Formula	Space group	System	Theory	Remark	Result
amorphous oxide with a metal composition of In:Ga:Zn = 1:2:1	-	O atom (bonded to 2 Ga and 1 Zn; 2.57 Å from the defect) at an O vacancy (charge +2; the missing O was bonded to 2 Ga and 1 Zn; nearest metals Zn at 2.2 Å, Ga at 2.3 Å, Ga at 2.6 Å, Zn at 3.3 Å and Zn at 3.5 Å)	DFT (r2SCAN)	not checked against measurements; a learned potential made the glass; without the cell's charged background, about 0.2 eV higher per unit of positive charge; with the core hole its sign may differ	initial-state O 1s binding energy relative to the average for oxygen in the defect-free film 0.26 eV; initial-state O 1s core-level shift (CLS) from the same atom's binding energy in the pristine structure 0.72 eV
amorphous InGaZnO4 cooled from the melt at 3 K/ps	-	Ga atom (bonded to 4 O; 3.51 Å from the defect) at interstitial H (charge -1; as a hydroxyl; nearest metals Ga at 2.4 Å, In at 2.5 Å, Zn at 2.6 Å, In at 2.6 Å and Ga at 3.5 Å)	DFT (r2SCAN)	such values missed their lab check; a learned potential made the glass; metals trap two of the electrons, and in HSE06 such forms are almost never as stable as charge +1; includes a lasting rearrangement of the glass	⁷¹Ga quadrupolar coupling constant C_Q -15.5 MHz; EFG asymmetry parameter η 0.89
(101)-oriented alpha-cristobalite SiO2 with 4.9 Q3 Si-OH surface sites per nm²	-	band of the Si-O stretch of OH bonded to Hf and Si (mixed with the motion of the slab's own bonds; one mode per cell) at the reacting site before the step Hf-O-H* + HfCl4 → Hf-O-HfCl3* + HCl (earlier: HfCl4 binds at O-H and loses Cl as HCl, then H2O replaces the grafted group's Cl with OH, releasing HCl (three times)), 1.6 nm² surface cell	rev-vdW-DF2	such values missed their lab check in r2SCAN+rVV10	ν̃_harm 835 cm-1
amorphous oxide with a metal composition of In:Ga:Zn = 1:1:2	-	O atom (bonded to 2 In and 2 Zn; 3.92 Å from the defect) at an O vacancy holding one H (charge -1; as H on metal; the missing O was bonded to 2 Ga and 1 Zn; nearest metals In at 1.8 Å, Zn at 2.1 Å, Ga at 2.7 Å, In at 3.0 Å and Ga at 3.1 Å)	DFT (r2SCAN)	such values missed their lab check; a learned potential made the glass; it may ionize in a larger cell; metals trap two of the electrons, and in HSE06 such forms are almost never as stable as charge +1	¹⁷O quadrupolar coupling constant C_Q 1.03 MHz; EFG asymmetry parameter η 0.51
Ti(CH3CH(CH2)CH3)(CH3)Cl2 on Al-terminated Al3Ti(110)	-	-	rev-vdW-DF2	-	Bader net charge Q_ads -1.76 e; change in work function due to adsorption of one adsorbate per 1.4 nm² -0.14 eV; maximum harmonic vibrational wavenumber of the adsorbate 3001 cm-1
one Se atom on free-standing monovacancy (V_C) graphene	-	at the saddle point for passage through the sheet	r²SCAN+rVV10	-	distance along the surface normal from the sheet mid-plane 0.21 Å; QTAIM charge of Se 0.65 e; magnetic moment in the PAW sphere of Se 0.00 μB; smallest separation between the guest selenium and any carbon atom of the host sheet 1.76 Å; maximum atomic displacement in the sheet 0.87 Å; ΔE_def of the membrane 2.24 eV
unsupported 4-cation-layer ZrO2 (110) slab cleaved from the centrosymmetric orthorhombic Pbcn phase	-	indexed with a = 5.0 Å, b = 5.6 Å, c = 5.2 Å, coverage of 3 H2O per 39 Å² on each surface	r²SCAN+rVV10	the same calculation in HSE06 missed its lab check; the Pbcn crystal isn't quite a minimum; it may have no barrier to the lower form; some molecules are loosely bound and turn easily; sensitive to the arrangement of H; only metastable; the k-mesh can miss a band edge	IE from the bulk valence band edge (two-face mean) 7.33 eV
amorphous WO3 with 4.1 OH/nm² (model of the native oxide on W)	-	MoO2Cl2 adsorbed on a full inhibitor layer of (dimethylamino)trimethylsilane (bound by SiMe3(NMe2) + H* → SiC3H9* + C2H7N; 2.7 per nm²), surface cell area 1.46 nm²	rev-vdW-DF2//r²SCAN+rVV10	not checked against measurements; one patch of a glass that a learned potential made	molecular ΔE_ads (negative for binding) -0.34 eV
clean (0001) surface of ruthenium in comparison with amorphous SiO2 bearing 4.1 OH per square nanometer	-	initial uptake of (ethylcyclopentadienyl)(pyrrolyl)ruthenium after the inhibitor bis(dimethylamino)dimethylsilane (100 Pa; a layer with a one-molecule gap in each cell wherever it stays), P_prec = 10 Pa	transition-state theory on rev-vdW-DF2//r²SCAN+rVV10 (no better than guessing on published processes)	this method missed its lab check on sticking probabilities; first steps on ideal surfaces, not a film's selectivity; one patch of a glass that a learned potential made; the limits are for a further step that takes 1 s or no time; the slab has a lower form; this approach missed its lab check on selectivity; uptake on Ru(0001) is rough; uptake on SiO2 is rough	lower bound on the base-10 logarithm of the uptake rate on Ru(0001) relative to SiO2 at 150 °C 8.6; orders of magnitude by which uptake on Ru(0001) is faster than on SiO2 at 150 °C, upper limit 13.7
wurtzite AlN	-	nitrogen on the aluminum site (N_{Al}), charge -2, spin 1, about Cs symmetry, nucleus: N with 1 N at 1.33 Å and 3 Al at 1.92 to 1.93 Å, 1.33 Å from the atom with the most spin	DD-PBE0 on HSE06 geometries	-	¹⁴N isotropic hyperfine coupling constant -0.50 MHz; ¹⁴N anisotropic hyperfine constant b (A∥ = a + 2b) -3.85 MHz; quadrupolar coupling constant CQ for nitrogen-14 2.12 MHz; ∫(ρ↑ − ρ↓) dV over the atom's Voronoi cell 0.302 electrons
amorphous oxide with a metal composition of In:Ga:Zn = 4:1:1	-	O atom (bonded to 3 In and 1 Zn at 2.04 to 2.29 Å), pristine structure from quench run 2	LAK on r²SCAN geometries	such values missed their lab check; a learned potential made the glass	¹⁷O quadrupolar coupling constant C_Q 1.36 MHz
GaAs	F-43m	interstitial H at the As core of the 30° Shockley partial, Burgers vector 1/6⟨112⟩, line along ⟨110⟩, glide plane (111), core structure: glide set, with its core atoms paired along the line, one defect per 16.0 Å of line	DFT (r2SCAN)	this method missed its lab check in Si; includes the potential of a charged line, which depends on the cell	Eb to the dislocation (Eb > 0 attractive), EF at midgap, q_core = -1, q_bulk = +1 1.41 eV; binding energy to the dislocation in charge state -1 (positive = attractive) 1.85 eV
Ga-substituted polar orthorhombic ZrO2 with Ga on 6.25% of cation sites and 1.56% of the O sites vacant to compensate it	-	single-domain (001) epitaxial film at +1% in-plane biaxial strain, single Zr30Ga2O63 SQS, 1 ∥ long axis, 3 ∥ polarization defined relative to the fluorite phase	DFT (r2SCAN)	not checked against measurements	elastic tensor component C44 69 GPa; elastic tensor component C55 44 GPa; elastic tensor component C66 79 GPa
cubic AlAs	-	substitutional indium on the aluminum site (In_{Al}), charge state q = 0	HSE06 (partly with r²SCAN force constants) + T-matrix and Boltzmann transport	the same calculation in r2SCAN missed its lab check	defect concentration nd that lowers κL by 10% at room temperature 2.8e+18 cm^-3; defect concentration nd that lowers κL by 50% at room temperature 5.3e+19 cm^-3
Si(111) with every top Si atom bearing a single H	-	etch step H(g) → H (on the site's own Si), with the surface's Si-Si (the named bond) parted, which frees SiH2(OH)2 (the first reaction of H• near the Si-Si back bond of (*Si)SiH(OH)2), 1.15 nm² supercell	rev-vdW-DF2//r²SCAN+rVV10	r2SCAN+rVV10 missed its lab check on barriers; another bond may react more easily; its electronic state is in doubt; semilocal DFT tends to lower or remove radicals' barriers	reverse barrier 1.34 eV
HfSiO4	I4_1/amd	defect pair of substitutional fluorine on the oxygen site and interstitial hydrogen (F_{O}–H_{i}), q = 0	DFT (r2SCAN)	-	mean QTAIM charge q(O) of 3 atoms 2.8 Å from the centre of the defect -1.47 e; mean QTAIM charge q(O) of 2 atoms 3.2 Å from the centre of the defect -1.47 e; Bader effective charge of an individual O atom at a distance of 3.3 Å from the defect center -1.48 e; Bader effective charge of an individual Si atom at a distance of 3.4 Å from the defect center 3.18 e; Bader effective charge of an individual Hf atom at a distance of 4.0 Å from the defect center 2.73 e; Bader effective charge of an individual O atom at a distance of 4.2 Å from the defect center -1.47 e
monoclinic HfO2	-	interstitial molybdenum (Mo_{i}), net magnetization 1 μB (q = +5), 2 μB (q = +4)	DFT (r2SCAN)	the spin is unsure; an unsure charge correction; the host also self-traps holes; such barriers missed their lab check, and real ones can be far lower	classical barrier for hole capture at charge state +4 (configuration-coordinate diagram) 0.01 eV; Marcus barrier height for hole trapping at the defect with charge +4 0.01 eV
gaseous CoCp(C2H4)2	-	name: (cyclopentadienyl)bis(ethylene)cobalt	B2GP-PLYP-D3(BJ)//ωB97X-D3(BJ)	not checked against measurements; spin-contaminated	vertical IP 7.53 eV
thermal ALD of Ru on Ru(10-11) from RuO4, then CH3OH	-	doses: 10 Pa for 2 s then 100 Pa for 10 s, with 5 s purges	a mean-field microkinetic model on rev-vdW-DF2 (worse than guessing on published processes)	this model missed its lab check; no growth of Ru, with solid RuO2 favoured; that may be false, as this functional puts deposition too far uphill	net Ru atom uptake per ALD cycle at 100 °C 0.00 atoms/nm²; net Ru atom uptake per ALD cycle at 200 °C 0.00 atoms/nm²; net Ru atom uptake per ALD cycle at 300 °C 0.00 atoms/nm²
dissociative electron ionisation of an isolated In(SiCl3)Cl2 molecule giving neutral In(SiCl3)Cl, Cl⁺ and 2 outgoing electrons	-	-	B2GP-PLYP-D3(BJ)//ωB97X-D3(BJ)	not checked against measurements	0 K thermochemical threshold energy 16.62 eV
Si-terminated bare CoSi2(111) surface (outermost trilayer Si-Co-Si)	-	C atom (bonded to O and 2 C, and to Si of the surface) of intact adsorbed hexafluoroacetylacetone (enol), coverage = 0.91/nm2	r²SCAN ΔSCF on r²SCAN+rVV10 geometries	not checked against measurements	core-level C 1s binding-energy shift (relative to C bonded to O and 2 C in gaseous Hhfac, 1.31, 1.36 and 1.52 Å from its heavy neighbours, after adding the adsorbate-free surface's work function) -3.51 eV; initial-state part of the C 1s shift (relative to C bonded to O and 2 C in gaseous Hhfac, 1.31, 1.36 and 1.52 Å from its heavy neighbours, after adding the adsorbate-free surface's work function) -0.81 eV; final-state (screening) part of the C 1s shift (relative to C bonded to O and 2 C in gaseous Hhfac, 1.31, 1.36 and 1.52 Å from its heavy neighbours, after adding the adsorbate-free surface's work function) -2.70 eV
amorphous In-Zn-O with In:Zn = 5:1	-	O atom (of a hydroxyl; neighbours Zn at 2.03 Å (which has 5 O), In at 2.18 Å (6 O), In at 2.36 Å (6 O); H at 1.000 Å; 1.0 Å from the defect) at interstitial H (charge -1; as a hydroxyl; nearest metals Zn at 2.5 Å, In at 2.6 Å, In at 2.8 Å, In at 2.9 Å and In at 2.9 Å)	HSE06 on r²SCAN geometries	such values missed their lab check; a learned potential made the glass; it may ionize in a larger cell; metals trap two of the electrons, and in HSE06 such forms are almost never as stable as charge +1; includes a lasting rearrangement of the glass	¹⁷O quadrupolar coupling constant C_Q -3.69 MHz; EFG asymmetry parameter η 0.69
gas-phase ion-pair formation e⁻ + InMe(OH2) → InMe⁻ + H2O⁺ + e⁻	-	-	ωB97M-V//ωB97X-D3(BJ)	not checked against measurements	0 K thermochemical threshold energy 12.61 eV
BPSG with an atomic ratio B:P:Si = 3:2:14 (modeled as Si28B6P4O75)	-	reaction P=O + HF → P(F)-OH of one molecule with one P=O bond, for one 1.45 Å bond taken as typical, with the attacked P fourfold coordinated by O at 1.45, 1.54, 1.57 and 1.60 Å and the doubly bonded O 1-fold coordinated by P	r²SCAN on r²SCAN+rVV10 geometries	the same calculation in r2SCAN+rVV10 missed its lab check on reaction energies; the glass is a bond-switching model	ΔE_rxn (vs. free molecule + empty glass, negative = favourable) -0.06 eV